Ag2 Cu1 Fr1 S2 (space group C2/m, #12) / r2SCAN meta-GGA / volume: 31.0 Å³/atom
Au8Ga2Sb (space group C2/m) / PET-OMAD-S (machine-learned potential) / volume: 17.6 Å³/atom
SrMg2As2 (space group P-3m1) / PET-OMAD-S (machine-learned potential) / volume: 24.5 Å³/atom
Cd2 Cu1 Ga1 S2 Te2 (space group C2, #5) / PET-OMat-S (machine-learned potential) / volume: 26.9 Å³/atom